{"compound": "rhombohedral LaGaO3", "space_group": "No. 167", "system": "[0001] axis strained uniaxially by -3%", "method": "r²SCAN", "strain energy [meV per atom]": 9.938, "uniaxial tensile stress (negative in compression) [GPa]": -8.925}
{"compound": "zinc-blende MgS", "method": "r²SCAN", "calculated band gap [eV]": 4.14}
{"compound": "RhPt5", "space_group": "Cmmm", "system": "+3% biaxial strain in the (010) plane", "method": "r²SCAN", "minimum optical phonon frequency ω_min at the Γ point (imaginary modes negative) [cm-1]": 96.44}
{"compound": "Sr3As2 (strontium arsenide)", "space_group": "No. 164", "method": "DFT-LDA", "electron effective mass m* [m_0]": 0.44}
{"compound": "SrCaPt2Mg intermetallic", "space_group": "No. 44", "method": "r²SCAN", "remark": "without LO-TO splitting", "highest Γ-point phonon frequency [cm-1]": 286}
{"compound": "CaRhCoP2 (calcium rhodium cobalt phosphide)", "space_group": "No. 119", "method": "GGA-PBEsol", "D(E) averaged from about 0.2 eV below to about 0.2 eV above E_F [states/eV per atom]": 0.625, "near-E_F spin polarization [%]": 13.17, "highest spin magnetic moment among all atomic sites [Bohr magnetons]": 0.451}
{"compound": "SrZn2GaSi (strontium zinc gallium silicide)", "space_group": "No. 107", "method": "HSE12s", "C33 [GPa]": 136.0, "C44 [GPa]": 61.34, "polycrystalline Poisson's ratio ν (Hill average)": 0.167, "v_L (polycrystal) [km/s]": 4.994, "transverse acoustic velocity v_T in polycrystalline form [km/s]": 3.158, "θ_D^el [K]": 380.8}
{"compound": "Mg1 Se1 Te3 Zn3", "space_group": "No. 25", "method": "r²SCAN", "atomic volume [Å³/atom]": 28.1}
{"compound": "Cl2 Pb1 Si1 Sr2", "space_group": "No. 15", "method": "PET-MAD-S 1.6 (machine-learned potential)", "remark": "doubtful: the cell and its end members may not have kept one structure", "ΔE_mix vs. Immm Sr3SiCl2 and Immm Pb3SiCl2 [meV per atom]": -198.4}
{"compound": "YPdP (yttrium palladium phosphide)", "space_group": "No. 216", "method": "GGA-PBEsol", "minimum optical phonon frequency ω_min at the Γ point (imaginary modes negative) [cm-1]": 179.7, "extraordinary minus ordinary refractive index": 0.000}
{"compound": "PtCu2Al intermetallic", "space_group": "No. 123", "system": "using the NiCu2Al cell parameters", "method": "PBEsol+SOC", "D(E) averaged from about 0.2 eV below to about 0.2 eV above E_F [states/eV per atom]": 0.378, "mean Fermi velocity ⟨v_F⟩ [10⁵ m/s]": 6.332}
{"compound": "Hg2 S1 Te4 Zn3", "space_group": "No. 160", "method": "HSE", "calculated band gap [eV]": 0.48}